We ran r2SCAN+rVV10 on a neutral Ge vacancy in Ge2Sc2Te5 [P-3m1] (36-atom cell, from the pure elements) and found that its formation energy is 0.1 eV.

We ran PW91 on Hᵢ× in Ni₂GeSi [No. 25] (32-atom cell, chemical potentials of the pure elements) (remark: doubtful: it includes the strain energy of another functional's geometry) and found that its formation energy is 0.3 eV.

We ran PW91 on Va_La× (13-fold site) in La₈Te [No. 189] (in the tellurium-rich limit, using a cell of 27 atoms) (remark: doubtful: it includes the strain energy of another functional's geometry) and found that its formation energy is 0.8 eV.

When Va_Al× in Ga₃AlAs₄ [No. 23] (+0.5% biaxial (100) strain, 32-atom supercell, elemental reference states) is calculated with PET-OMAD-S (machine-learned potential), the formation energy is 3.3 eV.

When a neutral In-on-Li antisite (next to 4 In and 4 Li) in Li2NiIn [F-43m] (32-atom cell, from the pure elements) is calculated with PBEsol, the formation energy is 0.5 eV.

When a neutral Si vacancy (next to 1 Co and 3 Ni) in Co2NiSi6 [P-3m1] (36-atom cell, from the pure elements) is calculated with PET-OMat-S (machine-learned potential), the formation energy is 1.8 eV.

We ran WC on a neutral Co vacancy in Co3Sn2S2 [R-3m] (28-atom cell, from the pure elements) (remark: doubtful: it includes the strain energy of another functional's geometry) and found that its formation energy is 0.7 eV.

We ran PET-MAD-S 1.6 (machine-learned potential) on Va_P× in rock-salt SnP [No. 225] (in the phosphorus-rich limit, using a cell of 32 atoms) and found that its formation energy is 1.1 eV.